Formula; Case; Theory; Remark; Result
Mg/Si co-substituted wurtzite Al0.75Sc0.25N with cation-site fractions of 8.33% Mg and 8.33% Si; zero external stress, random alloy modelled by one Al28Sc12Si4Mg4N48 SQS, no domain walls; r2SCAN; not checked against measurements; "piezoelectric tensor element e33 2.19 C/m²; piezoelectric tensor element e31 -0.68 C/m²; piezoelectric tensor element e15 -0.27 C/m²; e31,f -1.80 C/m²"
Mg-doped wurtzite ZnO with Mg on 50% of cation sites, filling adjacent (0001) planes one after another; Zn24Mg24O48 supercell, zero stress, monodomain; HSE06; not checked against measurements; "piezoelectric tensor element e33 1.45 C/m²; piezoelectric tensor element e31 -0.59 C/m²; piezoelectric tensor element e15 -0.42 C/m²; e31,f -1.36 C/m²"
polar Pca2₁ phase of ZrO2 with 6.25 cat.% Al and compensating vacancies on 1.56% of O sites; single-domain (001) epitaxial film at -3% in-plane biaxial strain, single Zr30Al2O63 SQS, 1 ∥ long axis, 3 ∥ polarization defined relative to the fluorite phase; LDA; "not checked against measurements; functionals disagree widely"; piezoelectric tensor element e33 -0.44 C/m²
Ca- and Nb-codoped o-HfO2 (Pca2₁), Ca at 3.12% and Nb at 6.25% of the cation sublattice; no applied stress, random alloy modelled by one Hf29Nb2CaO64 SQS, single-domain, axis convention: 1 the longest axis, 3 parallel to P on the fluorite-referenced branch; LDA; not checked against measurements; "piezoelectric tensor element e33 -1.44 C/m²; piezoelectric tensor element e31 -1.34 C/m²; piezoelectric tensor element e32 -1.38 C/m²; piezoelectric tensor element e15 -0.15 C/m²; piezoelectric tensor element e24 0.75 C/m²"
w-Al0.67Sc0.33N:In with In at 4.17% of cation sites; zero external stress, random alloy modelled by one Al30Sc16In2N48 SQS, no domain walls; r²SCAN+rVV10; not checked against measurements; "piezoelectric tensor element e33 2.48 C/m²; piezoelectric tensor element e31 -0.74 C/m²; piezoelectric tensor element e15 -0.25 C/m²; e31,f -2.34 C/m²"
polar Pca2₁ phase of ZrO2 with 12.5 cat.% Bi and compensating vacancies on 3.12% of O sites; no applied stress, random alloy modelled by one Zr28Bi4O62 SQS, single-domain, axis convention: 1 the longest axis, 3 parallel to P on the fluorite-referenced branch; PBEsol; not checked against measurements; "piezoelectric tensor element e33 -1.79 C/m²; piezoelectric tensor element e31 -1.81 C/m²; piezoelectric tensor element e32 -2.08 C/m²; piezoelectric tensor element e15 -0.51 C/m²; piezoelectric tensor element e24 0.73 C/m²"
polar orthorhombic (Pca21) Hf0.5Zr0.5O2 with La on 6.25% of the cation sites and compensating vacancies on 1.56% of the O sites; stress-free, one quasi-random Hf15Zr15La2O63 cell, single domain, axis 1 the long one and 3 along the polarization as counted from fluorite; PBEsol; not checked against measurements; "piezoelectric tensor element e33 -1.46 C/m²; piezoelectric tensor element e31 -1.50 C/m²; piezoelectric tensor element e32 -1.62 C/m²; piezoelectric tensor element e15 -0.28 C/m²; piezoelectric tensor element e24 0.67 C/m²"
wurtzite Al0.75Sc0.25N with La on 12.5% of the cation sites; stress-free, one quasi-random Al30Sc12La6N48 cell, single domain; PBEsol; not checked against measurements; "piezoelectric tensor element e33 2.36 C/m²; piezoelectric tensor element e31 -0.76 C/m²; piezoelectric tensor element e15 -0.47 C/m²; e31,f -2.12 C/m²"
Mg/Nb co-substituted wurtzite GaN with cation-site fractions of 4.17% Mg and 2.08% Nb; zero external stress, random alloy modelled by one Ga45Mg2NbN48 SQS, no domain walls; PBEsol; not checked against measurements; "piezoelectric tensor element e33 0.82 C/m²; piezoelectric tensor element e31 -0.43 C/m²; piezoelectric tensor element e15 -0.28 C/m²; e31,f -0.65 C/m²"
w-GaN:Y with Y at 50% of cation sites; zero external stress, random alloy modelled by one Ga24Y24N48 SQS, no domain walls; r²SCAN+rVV10; not checked against measurements; "piezoelectric tensor element e33 2.56 C/m²; piezoelectric tensor element e31 -0.71 C/m²; piezoelectric tensor element e15 -0.18 C/m²; e31,f -2.50 C/m²"
wurtzite AlN with Sc on 41.7% of the cation sites; (0001) film at -3% biaxial strain, one quasi-random Al28Sc20N48 cell, single domain; r²SCAN+rVV10; not checked against measurements; "piezoelectric tensor element e33 1.64 C/m²; piezoelectric tensor element e31 -0.77 C/m²; piezoelectric tensor element e15 -0.44 C/m²; e31,f -1.67 C/m²"
polar orthorhombic (Pca21) ZrO2 with Al on 6.25% of the cation sites and Ta on 6.25% of the cation sites; (001) film at -2% biaxial strain, one quasi-random Zr28Al2Ta2O64 cell, single domain, axis 1 the long one and 3 along the polarization as counted from fluorite; LDA; "not checked against measurements; functionals disagree widely"; piezoelectric tensor element e33 -1.27 C/m²